Simulation summary

## tetragonal RuTiSr<sub>2</sub>O<sub>6</sub> (P4/mmm, No. 123)
r2SCAN meta-GGA results
DOS within ~0.4 eV of E<sub>F</sub>: 0.152 states/eV per atom
spin polarization ratio near the Fermi energy: -60.60 %
maximum local spin moment: 1.448 μB

## rutile-type iridium dioxide, (001) face, film 7.9 angstroms in thickness
DFT (PBE) results
DOS within ~0.2 eV of E<sub>F</sub>: 0.869 states/eV per atom

## trigonal Sn<sub>2</sub>SiGe<sub>3</sub> (P3m1, No. 156)
DFT (PBEsol) results
elastic tensor component C<sub>44</sub>: 32.61 GPa
ν<sub>VRH</sub>: 0.250
empirical-model Hv: 5.346 GPa
v<sub>L</sub> (polycrystal): 4.548 km s⁻¹
v<sub>t</sub> (polycrystal): 2.625 km s⁻¹
Debye temperature (elastic): 292.7 K

## rhombohedral Ga<sub>2</sub>In<sub>2</sub>Sb<sub>3</sub>P (R3m, No. 160)
SevenNet-l3i5 (machine-learned potential) results
bulk modulus B<sub>0</sub>: 36 GPa

## InGaScAlO6 (Cm)
MACE-MPA-0 (machine-learned potential) results
bulk modulus B<sub>0</sub>: 141 GPa

## NbSTe (R3m), sheet, 1 layer
PBE+D3(BJ) results
heat of formation: -0.62 eV per atom

## cubic Rb<sub>3</sub>CsH<sub>4</sub> (Pm-3m, No. 221)
DFT (PBE) results
hole effective mass m<sub>h</sub>* harmonically averaged over directions: 0.749 mₑ

## rhombohedral Ni<sub>2</sub>CoRuSi<sub>8</sub> (R-3m, No. 166)
r2SCAN meta-GGA results
mean atomic volume: 13.3 Å3/atom

## orthorhombic AlIn<sub>2</sub>N<sub>3</sub> (Imm2, No. 44), (010) face, film 15.2 angstroms in thickness
revTPSS results
valence band maximum below the vacuum level: 5.04 eV

## WC-type tantalum mononitride, neutral tantalum-site vacancy, 36 atoms/cell
DFT (PBE) results
mean radial displacement of the defect's first coordination shell (positive outward): 0.102 Å
largest host-atom relaxation distance: 0.154 Å

## monoclinic ScGaO<sub>3</sub> (C2/m, No. 12), (001) face, film 11.7 angstroms in thickness
r2SCAN meta-GGA results
valence band maximum below the vacuum level: 6.87 eV

## rhombohedral ZnCdO<sub>2</sub> (R3m, No. 160), (11-20) face, film 10.0 angstroms in thickness
DFT-LDA results
computed bandgap: 0.66 eV

## defect chalcopyrite CdIn2Te4 (I-4)
DFT (PBE) results
remark: doubtful
static relative permittivity: 13.2

## tetragonal SnSr<sub>6</sub>GeO<sub>2</sub> (P4/mmm, No. 123)
DFT (PBE) results
computed bandgap: 0.00 eV

## rhombohedral Au<sub>3</sub>K<sub>3</sub>Sb<sub>2</sub> (R-3m, No. 166), neutral antimony-site vacancy, 32-atom host supercell, chemical potentials taken from the elemental phases
PBE+D3(BJ) results
remark: doubtful: it includes the strain energy of another functional's geometry
ΔE<sub>f</sub>: 1.97 eV

## tetragonal SiS2 (I-42d), neutral S vacancy, 30-atom cell
DFT (PBE) results
mean radial displacement of the defect's first coordination shell (positive outward): -0.347 Å
largest host-atom relaxation distance: 0.579 Å

## cubic AlF<sub>3</sub> (aluminium fluoride) (Pm-3m, No. 221)
DFT (PBE) results
unit-cell parameter a: 3.640 Å

## C15 Zn<sub>2</sub>Zr (Fd-3m, No. 227), substitutional cadmium on the zinc site, substitution level 1/16
DFT (PBEsol) results
remark: doubtful
DOS within ~0.4 eV of E<sub>F</sub>: 0.950 states/eV per atom

## monoclinic Ni<sub>3</sub>PdSi<sub>4</sub> (Pm, No. 6), substitutional platinum on the nickel site (site 1 of 3), x_Pt = 16.7%
DFT (PBEsol) results
DOS within ~0.4 eV of E<sub>F</sub>: 0.312 states/eV per atom

## rhombohedral Ta<sub>2</sub>LiNaO<sub>6</sub> (R3, No. 146)
DFT (PBEsol) results
⟨ε<sub>∞</sub>⟩: 3.946
long-wavelength refractive index n<sub>∞</sub> averaged over polarisation directions: 1.986
n<sub>e</sub> − n<sub>o</sub>: -0.350

## rhombohedral Zn<sub>2</sub>CdMgS<sub>4</sub> (R3m, No. 160), (11-20) face, film 7.8 angstroms in thickness
vdW-DF-cx results
conduction band minimum below the vacuum level: 3.38 eV

## orthorhombic Mo<sub>2</sub>Ta<sub>3</sub>C<sub>5</sub> (Immm, No. 71)
revPBE results
heat of formation: -0.36 eV per atom

## monoclinic Ge<sub>5</sub>Si<sub>11</sub> (Pm, No. 6), neutral silicon-on-germanium antisite (site 2 of 5), 32-atom simulation cell, Ge-rich chemical potentials
DFT-LDA results
remark: doubtful: it includes the strain energy of another functional's geometry
ΔE<sub>f</sub>: -0.02 eV

## cubic Ag<sub>2</sub>Ru (Fm-3m, No. 225), (111) face, film 3.6 angstroms in thickness
DFT (PBE) results
total density of states (TDOS) at E<sub>F</sub>: 0.601 states/eV per atom
spin polarization ratio near the Fermi energy: -71.91 %
maximum local spin moment: 1.794 μB